amorphous InGaZnO4 (cooled at 3 K/ps), O atom (bonded to 1 In, 1 Ga and 2 Zn; 3.99 Å from the defect) at an O vacancy with one H 2.2 Å away (charge -1; as H on metal; the missing O was bonded to 1 In, 1 Ga and 2 Zn; the metals nearest to the vacant site are Ga at 1.7 Å, Zn at 1.8 Å, Zn at 2.3 Å, In at 2.4 Å and Zn at 2.9 Å) by r2SCAN (remark: not checked against measurements; a learned potential made the glass; metals trap two of the electrons, and in HSE06 such forms are almost never as stable as charge +1; without the cell's charged background, about 0.2 eV higher per unit of positive charge; with the core hole its sign may differ) => initial-state O 1s binding-energy shift (relative to its element's mean in the defect-free film) -0.03 eV, initial-state O 1s binding-energy shift (relative to the same atom without the defect) -0.42 eV
amorphous oxide of In and Zn in the atomic ratio 5:1, O atom (bonded to 2 In and 2 Zn; 3.31 Å from the defect) at an O vacancy holding one H (charge -1; as H on metal; the missing O was bonded to 4 In; nearest metals In at 1.9 Å, In at 2.0 Å, In at 2.3 Å, In at 2.9 Å and Zn at 3.7 Å) by r2SCAN (remark: not checked against measurements; a learned potential made the glass; it may ionize in a larger cell; metals trap two of the electrons, and in HSE06 such forms are almost never as stable as charge +1; without the cell's charged background, about 0.2 eV higher per unit of positive charge; with the core hole its sign may differ) => initial-state O 1s binding-energy shift (relative to its element's mean in the defect-free film) 0.37 eV, initial-state O 1s binding-energy shift (relative to the same atom without the defect) -0.01 eV
amorphous In-Ga-Zn oxide (In:Ga:Zn = 5:1:6), O atom (bonded to 2 In and 2 Zn; 4.00 Å from the defect) at interstitial H (charge -1; as a hydroxyl; nearest metals Zn at 2.4 Å, Zn at 2.4 Å, In at 2.6 Å, In at 2.7 Å and Ga at 3.1 Å) by r2SCAN (remark: not checked against measurements; a learned potential made the glass; it may ionize in a larger cell; metals trap two of the electrons, and in HSE06 such forms are almost never as stable as charge +1; without the cell's charged background, about 0.2 eV higher per unit of positive charge; with the core hole its sign may differ) => initial-state O 1s binding-energy shift (relative to its element's mean in the defect-free film) 0.07 eV, initial-state O 1s binding-energy shift (relative to the same atom without the defect) 0.14 eV
amorphous multicomponent oxide with In, Ga and Zn cations in a mole ratio of 3:1:1, O atom (bonded to 2 In, 1 Ga and 1 Zn; to 1 In, 1 Ga and 1 Zn without the defect; 3.42 Å from the defect) at interstitial H (charge -1; as a hydroxyl; nearest metals Ga at 2.4 Å, Zn at 2.5 Å, In at 2.6 Å, In at 2.8 Å and In at 2.9 Å) by r2SCAN (remark: not checked against measurements; a learned potential made the glass; it may ionize in a larger cell; metals trap two of the electrons, and in HSE06 such forms are almost never as stable as charge +1; includes a lasting rearrangement of the glass; without the cell's charged background, about 0.2 eV higher per unit of positive charge; with the core hole its sign may differ) => initial-state O 1s binding-energy shift (relative to its element's mean in the defect-free film) 0.01 eV, initial-state O 1s binding-energy shift (relative to the same atom without the defect) 0.21 eV
amorphous oxide of In and Zn in the atomic ratio 1:5, O atom (bonded to 2 In and 2 Zn; 3.66 Å from the defect) at an O vacancy (charge +2; the missing O was bonded to 1 In and 3 Zn; nearest metals Zn at 2.2 Å, In at 2.3 Å, Zn at 2.3 Å, Zn at 2.5 Å and Zn at 3.3 Å) by r2SCAN (remark: not checked against measurements; a learned potential made the glass; without the cell's charged background, about 0.2 eV higher per unit of positive charge; with the core hole its sign may differ) => initial-state O 1s binding-energy shift (relative to its element's mean in the defect-free film) -0.16 eV, initial-state O 1s binding-energy shift (relative to the same atom without the defect) 0.20 eV
amorphous oxide of In and Ga in the atomic ratio 3:1, O atom (bonded to 4 In; 3.35 Å from the defect) at an O vacancy holding two H (charge 0; as two H on metals; the missing O was bonded to 4 In; nearest metals In at 2.2 Å, In at 2.2 Å, In at 2.2 Å, In at 2.4 Å and In at 3.7 Å) by r2SCAN (remark: not checked against measurements; a learned potential made the glass; with the core hole its sign may differ) => initial-state O 1s binding-energy shift (relative to its element's mean in the defect-free film) -0.12 eV, initial-state O 1s binding-energy shift (relative to the same atom without the defect) -0.01 eV
amorphous oxide of In and Zn in the atomic ratio 1:3, O atom (bonded to 1 In and 3 Zn; 3.03 Å from the defect) at interstitial H (charge +1; as a hydroxyl; nearest metals Zn at 2.3 Å, Zn at 2.4 Å, In at 2.7 Å, Zn at 2.9 Å and Zn at 3.2 Å) by r2SCAN (remark: not checked against measurements; a learned potential made the glass; includes a lasting rearrangement of the glass; without the cell's charged background, about 0.2 eV higher per unit of positive charge; with the core hole its sign may differ) => initial-state O 1s binding-energy shift (relative to its element's mean in the defect-free film) 0.42 eV, initial-state O 1s binding-energy shift (relative to the same atom without the defect) 0.15 eV
amorphous multicomponent oxide with In, Ga and Zn cations in a mole ratio of 2:3:1, O atom (bonded to 1 In, 1 Ga and 1 Zn; 1.94 Å from the defect) at interstitial H (charge +1; as a hydroxyl; nearest metals Ga at 2.5 Å, In at 2.6 Å, In at 2.6 Å, In at 2.8 Å and Zn at 3.2 Å) by r2SCAN (remark: not checked against measurements; a learned potential made the glass; includes a lasting rearrangement of the glass; without the cell's charged background, about 0.2 eV higher per unit of positive charge; with the core hole its sign may differ) => initial-state O 1s binding-energy shift (relative to its element's mean in the defect-free film) 0.10 eV, initial-state O 1s binding-energy shift (relative to the same atom without the defect) 0.16 eV
amorphous oxide of In and Zn in the atomic ratio 1:2, O atom (bonded to 1 In and 3 Zn; 3.50 Å from the defect) at an O vacancy (charge +2; the missing O was bonded to 5 Zn; nearest metals Zn at 2.0 Å, Zn at 2.1 Å, Zn at 2.1 Å, Zn at 2.5 Å and Zn at 2.5 Å) by r2SCAN (remark: not checked against measurements; a learned potential made the glass; includes a lasting rearrangement of the glass; without the cell's charged background, about 0.2 eV higher per unit of positive charge; with the core hole its sign may differ) => initial-state O 1s binding-energy shift (relative to its element's mean in the defect-free film) -0.93 eV, initial-state O 1s binding-energy shift (relative to the same atom without the defect) -0.46 eV
amorphous Ga2O3, O atom (bonded to 3 Ga; 2.73 Å from the defect) at interstitial H (charge -1; as a hydroxyl; nearest metals Ga at 2.4 Å, Ga at 2.4 Å, Ga at 2.6 Å, Ga at 2.6 Å and Ga at 2.6 Å) by r2SCAN (remark: not checked against measurements; a learned potential made the glass; metals trap two of the electrons; includes a lasting rearrangement of the glass; without the cell's charged background, about 0.2 eV higher per unit of positive charge; with the core hole its sign may differ) => initial-state O 1s binding-energy shift (relative to its element's mean in the defect-free film) -0.12 eV, initial-state O 1s binding-energy shift (relative to the same atom without the defect) -0.29 eV
amorphous Ga-Zn oxide (Ga:Zn = 1:5), O atom (bonded to 1 Ga and 3 Zn; 3.22 Å from the defect) at interstitial H (charge +1; as a hydroxyl; nearest metals Zn at 2.5 Å, Zn at 2.5 Å, Zn at 2.6 Å, Zn at 2.8 Å and Zn at 2.9 Å) by r2SCAN (remark: not checked against measurements; a learned potential made the glass; includes a lasting rearrangement of the glass; without the cell's charged background, about 0.2 eV higher per unit of positive charge; with the core hole its sign may differ) => initial-state O 1s binding-energy shift (relative to its element's mean in the defect-free film) 0.40 eV, initial-state O 1s binding-energy shift (relative to the same atom without the defect) -0.09 eV
amorphous multicomponent oxide with In, Ga and Zn cations in a mole ratio of 1:4:1, O atom (bonded to 2 Ga and 1 Zn; 3.21 Å from the defect) at interstitial H (charge +1; as a hydroxyl; nearest metals Ga at 2.3 Å, In at 2.8 Å, Ga at 3.0 Å, Zn at 3.1 Å and Ga at 3.2 Å) by r2SCAN (remark: not checked against measurements; a learned potential made the glass; includes a lasting rearrangement of the glass; without the cell's charged background, about 0.2 eV higher per unit of positive charge; with the core hole its sign may differ) => initial-state O 1s binding-energy shift (relative to its element's mean in the defect-free film) -0.38 eV, initial-state O 1s binding-energy shift (relative to the same atom without the defect) -0.22 eV
amorphous oxide of Ga and Zn in the atomic ratio 1:2, O atom (bonded to 4 Zn; 3.67 Å from the defect) at an O vacancy (charge +2; the missing O was bonded to 1 Ga and 2 Zn; nearest metals Zn at 2.4 Å, Ga at 2.4 Å, Zn at 3.0 Å, Zn at 3.2 Å and Zn at 3.5 Å) by r2SCAN (remark: not checked against measurements; a learned potential made the glass; without the cell's charged background, about 0.2 eV higher per unit of positive charge; with the core hole its sign may differ) => initial-state O 1s binding-energy shift (relative to its element's mean in the defect-free film) 0.15 eV, initial-state O 1s binding-energy shift (relative to the same atom without the defect) 0.18 eV
amorphous oxide of Ga and Zn in the atomic ratio 1:1, O atom (bonded to 1 Ga and 2 Zn; 2.72 Å from the defect) at an O vacancy holding one H (charge -1; as H on metal; the missing O was bonded to 2 Ga and 1 Zn; nearest metals Ga at 1.8 Å, Ga at 1.8 Å, Zn at 2.4 Å, Zn at 3.0 Å and Zn at 3.3 Å) by r2SCAN (remark: not checked against measurements; a learned potential made the glass; metals trap two of the electrons; without the cell's charged background, about 0.2 eV higher per unit of positive charge; with the core hole its sign may differ) => initial-state O 1s binding-energy shift (relative to its element's mean in the defect-free film) -0.50 eV, initial-state O 1s binding-energy shift (relative to the same atom without the defect) 0.05 eV
amorphous multicomponent oxide with In, Ga and Zn cations in a mole ratio of 2:1:3, O atom (bonded to 1 In, 1 Ga and 1 Zn; to 2 In, 1 Ga and 1 Zn without the defect; 1.70 Å from the defect) at interstitial H (charge -1; as a hydroxyl; nearest metals Zn at 2.4 Å, Zn at 2.5 Å, Ga at 2.5 Å, In at 2.8 Å and Ga at 3.0 Å) by r2SCAN (remark: not checked against measurements; a learned potential made the glass; metals trap two of the electrons, and in HSE06 such forms are almost never as stable as charge +1; includes a lasting rearrangement of the glass; without the cell's charged background, about 0.2 eV higher per unit of positive charge; with the core hole its sign may differ) => initial-state O 1s binding-energy shift (relative to its element's mean in the defect-free film) -0.04 eV, initial-state O 1s binding-energy shift (relative to the same atom without the defect) -0.73 eV
amorphous oxide of In and Zn in the atomic ratio 1:1, O atom (bonded to 1 In and 2 Zn; 2.95 Å from the defect) at interstitial H (charge -1; as H on metal; nearest metals Zn at 1.6 Å, In at 2.0 Å, Zn at 2.4 Å, Zn at 2.7 Å and Zn at 3.1 Å) by r2SCAN (remark: not checked against measurements; a learned potential made the glass; usually not the lowest form at this charge; includes a lasting rearrangement of the glass; without the cell's charged background, about 0.2 eV higher per unit of positive charge; with the core hole its sign may differ) => initial-state O 1s binding-energy shift (relative to its element's mean in the defect-free film) -0.46 eV, initial-state O 1s binding-energy shift (relative to the same atom without the defect) 0.04 eV
amorphous multicomponent oxide with In, Ga and Zn cations in a mole ratio of 1:1:2, O atom (bonded to 1 In, 2 Ga and 1 Zn; 3.09 Å from the defect) at interstitial H (charge -1; as H on metal; nearest metals Ga at 1.7 Å, Zn at 2.2 Å, In at 2.2 Å, Zn at 2.8 Å and In at 3.1 Å) by r2SCAN (remark: not checked against measurements; a learned potential made the glass; usually not the lowest form at this charge; without the cell's charged background, about 0.2 eV higher per unit of positive charge; with the core hole its sign may differ) => initial-state O 1s binding-energy shift (relative to its element's mean in the defect-free film) 0.17 eV, initial-state O 1s binding-energy shift (relative to the same atom without the defect) -0.08 eV
amorphous multicomponent oxide with In, Ga and Zn cations in a mole ratio of 1:3:2, O atom (bonded to 3 Ga; 3.20 Å from the defect) at interstitial H (charge -1; as a hydroxyl; nearest metals Ga at 2.4 Å, Ga at 2.7 Å, Ga at 2.7 Å, Zn at 2.7 Å and Zn at 2.7 Å) by r2SCAN (remark: not checked against measurements; a learned potential made the glass; metals trap two of the electrons, and in HSE06 such forms are almost never as stable as charge +1; includes a lasting rearrangement of the glass; without the cell's charged background, about 0.2 eV higher per unit of positive charge; with the core hole its sign may differ) => initial-state O 1s binding-energy shift (relative to its element's mean in the defect-free film) 0.43 eV, initial-state O 1s binding-energy shift (relative to the same atom without the defect) -0.58 eV
amorphous oxide of Ga and Zn in the atomic ratio 5:1, O atom (neighbours Ga at 1.80 Å (which has 4 O), Ga at 1.92 Å (6 O), Zn at 1.95 Å (4 O)), defect-free, quenched sample 7 by r2SCAN (remark: not checked against measurements; a learned potential made the glass) => initial-state O 1s binding-energy shift (relative to its element's mean in the defect-free film) -0.33 eV
amorphous multicomponent oxide with In, Ga and Zn cations in a mole ratio of 3:2:1, O atom (bonded to 1 In and 2 Ga; 2.50 Å from the defect) at an O vacancy (charge +2; the missing O was bonded to 1 In and 2 Ga; nearest metals In at 1.9 Å, Ga at 2.2 Å, Ga at 2.7 Å, Ga at 3.4 Å and Ga at 3.5 Å) by r2SCAN (remark: not checked against measurements; a learned potential made the glass; includes a lasting rearrangement of the glass; without the cell's charged background, about 0.2 eV higher per unit of positive charge; with the core hole its sign may differ) => initial-state O 1s binding-energy shift (relative to its element's mean in the defect-free film) -0.04 eV, initial-state O 1s binding-energy shift (relative to the same atom without the defect) -0.03 eV
amorphous In-Ga oxide (In:Ga = 2:1), O atom (bonded to 2 In and 1 Ga; 2.89 Å from the defect) at an O vacancy holding two H (charge 0; as two H on metals; the missing O was bonded to 1 In and 2 Ga; nearest metals Ga at 1.9 Å, Ga at 2.0 Å, In at 2.5 Å, In at 3.1 Å and In at 3.3 Å) by r2SCAN (remark: not checked against measurements; a learned potential made the glass; with the core hole its sign may differ) => initial-state O 1s binding-energy shift (relative to its element's mean in the defect-free film) 0.20 eV, initial-state O 1s binding-energy shift (relative to the same atom without the defect) 0.00 eV
amorphous In-Ga-Zn oxide (In:Ga:Zn = 1:3:6), O atom (bonded to 1 Ga and 3 Zn; 3.34 Å from the defect) at an O vacancy (charge 0; the missing O was bonded to 4 Zn; nearest metals Zn at 1.6 Å, Zn at 1.8 Å, Zn at 1.8 Å, Zn at 2.9 Å and Zn at 3.1 Å) by r2SCAN (remark: not checked against measurements; a learned potential made the glass; with the core hole its sign may differ) => initial-state O 1s binding-energy shift (relative to its element's mean in the defect-free film) 0.62 eV, initial-state O 1s binding-energy shift (relative to the same atom without the defect) -0.12 eV
In2O3 in the amorphous phase, O atom (bonded to 4 In; 2.53 Å from the defect) at interstitial H (charge -1; as a hydroxyl; nearest metals In at 2.5 Å, In at 2.6 Å, In at 2.7 Å, In at 2.8 Å and In at 2.9 Å) by r2SCAN (remark: not checked against measurements; a learned potential made the glass; it may ionize in a larger cell; metals trap two of the electrons, and in HSE06 such forms are almost never as stable as charge +1; includes a lasting rearrangement of the glass; without the cell's charged background, about 0.2 eV higher per unit of positive charge; with the core hole its sign may differ) => initial-state O 1s binding-energy shift (relative to its element's mean in the defect-free film) -0.18 eV, initial-state O 1s binding-energy shift (relative to the same atom without the defect) -0.36 eV
amorphous multicomponent oxide with In, Ga and Zn cations in a mole ratio of 4:2:3, O atom (bonded to 2 In and 1 Ga; 3.76 Å from the defect) at an O vacancy with one H 2.7 Å away (charge -1; as H on metal; the missing O was bonded to 1 In, 1 Ga and 1 Zn; the metals nearest to the vacant site are Zn at 1.8 Å, In at 1.8 Å, In at 2.8 Å, In at 2.9 Å and Ga at 3.1 Å) by r2SCAN (remark: not checked against measurements; a learned potential made the glass; metals trap two of the electrons, and in HSE06 such forms are almost never as stable as charge +1; without the cell's charged background, about 0.2 eV higher per unit of positive charge; with the core hole its sign may differ) => initial-state O 1s binding-energy shift (relative to its element's mean in the defect-free film) -0.19 eV, initial-state O 1s binding-energy shift (relative to the same atom without the defect) -0.07 eV
amorphous oxide of In and Zn in the atomic ratio 2:1, O atom (bonded to 1 In and 2 Zn; to 2 In and 2 Zn without the defect; 3.48 Å from the defect) at an O vacancy (charge 0; the missing O was bonded to 3 In and 1 Zn; nearest metals In at 1.6 Å, Zn at 1.8 Å, In at 2.0 Å, In at 2.9 Å and In at 3.7 Å) by r2SCAN (remark: not checked against measurements; a learned potential made the glass; includes a lasting rearrangement of the glass; with the core hole its sign may differ) => initial-state O 1s binding-energy shift (relative to its element's mean in the defect-free film) -0.55 eV, initial-state O 1s binding-energy shift (relative to the same atom without the defect) -0.28 eV
amorphous multicomponent oxide with In, Ga and Zn cations in a mole ratio of 5:1:3, O atom (bonded to 1 In and 3 Zn; 2.97 Å from the defect) at an O vacancy holding one H (charge +1; as H on metal; the missing O was bonded to 2 In and 2 Zn; nearest metals Zn at 1.8 Å, In at 2.2 Å, In at 2.2 Å, Zn at 2.9 Å and Zn at 3.5 Å) by r2SCAN (remark: not checked against measurements; a learned potential made the glass; without the cell's charged background, about 0.2 eV higher per unit of positive charge; with the core hole its sign may differ) => initial-state O 1s binding-energy shift (relative to its element's mean in the defect-free film) -0.05 eV, initial-state O 1s binding-energy shift (relative to the same atom without the defect) 0.11 eV
amorphous Ga-Zn oxide (Ga:Zn = 2:1), O atom (bonded to 1 Ga and 2 Zn; 3.06 Å from the defect) at an O vacancy holding one H (charge -1; as H on metal; the missing O was bonded to 3 Ga; nearest metals Ga at 1.5 Å, Ga at 2.0 Å, Zn at 2.7 Å, Ga at 2.8 Å and Zn at 3.4 Å) by r2SCAN (remark: not checked against measurements; a learned potential made the glass; metals trap two of the electrons; without the cell's charged background, about 0.2 eV higher per unit of positive charge; with the core hole its sign may differ) => initial-state O 1s binding-energy shift (relative to its element's mean in the defect-free film) -0.83 eV, initial-state O 1s binding-energy shift (relative to the same atom without the defect) -0.38 eV
amorphous In-Ga-Zn oxide (In:Ga:Zn = 1:1:4), O atom (bonded to 1 In, 1 Ga and 1 Zn; 1.70 Å from the defect) at interstitial H (charge -1; as a hydroxyl; nearest metals Zn at 2.4 Å, Ga at 2.6 Å, Zn at 2.6 Å, Ga at 2.7 Å and Zn at 2.8 Å) by r2SCAN (remark: not checked against measurements; a learned potential made the glass; the structure isn't a minimum in HSE06; it may ionize in a larger cell; metals trap two of the electrons, and in HSE06 such forms are almost never as stable as charge +1; includes a lasting rearrangement of the glass; without the cell's charged background, about 0.2 eV higher per unit of positive charge; with the core hole its sign may differ) => initial-state O 1s binding-energy shift (relative to its element's mean in the defect-free film) -0.27 eV, initial-state O 1s binding-energy shift (relative to the same atom without the defect) 0.09 eV
amorphous oxide of In and Ga in the atomic ratio 1:5, O atom (bonded to 3 Ga; 2.23 Å from the defect) at interstitial H (charge -1; as a hydroxyl; nearest metals Ga at 2.5 Å, In at 2.7 Å, Ga at 2.7 Å, Ga at 2.9 Å and Ga at 2.9 Å) by r2SCAN (remark: not checked against measurements; a learned potential made the glass; metals trap two of the electrons, and in HSE06 such forms are almost never as stable as charge +1; without the cell's charged background, about 0.2 eV higher per unit of positive charge; with the core hole its sign may differ) => initial-state O 1s binding-energy shift (relative to its element's mean in the defect-free film) 0.18 eV, initial-state O 1s binding-energy shift (relative to the same atom without the defect) 0.11 eV
amorphous oxide of In and Ga in the atomic ratio 1:2, O atom (bonded to 1 In and 2 Ga; 3.49 Å from the defect) at an O vacancy (charge +2; the missing O was bonded to 1 In and 3 Ga; nearest metals Ga at 1.8 Å, Ga at 2.3 Å, In at 2.8 Å, Ga at 3.2 Å and Ga at 3.5 Å) by r2SCAN (remark: not checked against measurements; a learned potential made the glass; without the cell's charged background, about 0.2 eV higher per unit of positive charge; with the core hole its sign may differ) => initial-state O 1s binding-energy shift (relative to its element's mean in the defect-free film) 0.04 eV, initial-state O 1s binding-energy shift (relative to the same atom without the defect) -0.28 eV